First-principles data

Within r2SCAN, a (001)-oriented BiTaO4 surface [P-1] (top layer O, then Bi, O, O, Ta and O) is found to have an outward displacement of the outermost O atoms relative to the slab centre of -0.15 Å. a (100)-oriented C15b MgCu4Sn surface (top layer a half layer of Mg, then 2 Cu) was studied in r2SCAN, where its outward displacement of the outermost Mg atoms relative to the slab centre equals -0.40 Å. Within r2SCAN+rVV10, a (100)-oriented La3Pt3Bi4 surface [I-43d] (top layer a half layer of La2Pt2, then 2 Bi) is found to have an outward displacement of the outermost La atoms relative to the slab centre of -0.52 Å and an outward displacement of the outermost Pt atoms relative to the slab centre of -0.60 Å. The (100) surface of VRh [Cmmm] (ending in half a plane of Rh over V) was studied in r2SCAN, where its outward displacement of the outermost Rh atoms relative to the slab centre equals -0.17 Å. The (211) surface of CeMg [P4/mmm] (ending in CeMg over CeMg) was studied in r2SCAN, where its outward displacement of the outermost Mg atoms relative to the slab centre equals -0.11 Å and its outward displacement of the outermost Ce atoms relative to the slab centre equals -0.14 Å. Within r2SCAN+rVV10, the (1-10) surface of C20H28N4NiO14 [P-1] (ending in H over H2N (out of CH4ON), 2 C (out of C4H), C2H (out of C4H), CH2O (out of CH4ON), HO and N) is found to have an outward displacement of the outermost H atoms relative to the slab centre of -0.67 Å. The (100) surface of BaIn2P2 [P21/m] (ending in In over P) was studied in r2SCAN+rVV10, where its outward displacement of the outermost In atoms relative to the slab centre equals -0.51 Å. a (10-10)-oriented Cs3Nb2Cl9 surface [P6_3/mmc] (top layer a half layer of CsCl, then 2 Cl, CsNb, Cl, 2 Cl, Cl, CsNb, 2 Cl and CsCl) was studied in r2SCAN+rVV10, where its outward displacement of the outermost Cl atoms relative to the slab centre equals -0.01 Å and its outward displacement of the outermost Cs atoms relative to the slab centre equals -0.09 Å. The (100) surface of YNiAl3 [Pnma] (ending in Y over Al) was studied in r2SCAN, where its outward displacement of the outermost Y atoms relative to the slab centre equals -0.04 Å. Within r2SCAN+rVV10, the (100) surface of Ba(OH)I [Pnma] (ending in H over Ba) is found to have an outward displacement of the outermost H atoms relative to the slab centre of -0.44 Å. a (110)-oriented perovskite-type PrRh3B surface (top layer a half layer of Rh, then PrRhB) was studied in r2SCAN, where its outward displacement of the outermost Rh atoms relative to the slab centre equals -0.25 Å. a (100)-oriented Sr3Cu2Ga4 surface [C2/m] (top layer a half layer of Sr, then Ga) was studied in r2SCAN, where its outward displacement of the outermost Sr atoms relative to the slab centre equals -0.10 Å.